HfZr2NbN4 in P-6m2, #187, substitutional boron impurity at the nitrogen site (B_N) (next to 3 Nb and 3 Zr), site fraction 1/16 by PBE -> electronic DOS in a window of about ±0.4 eV centered on the Fermi energy 0.294 states/eV per atom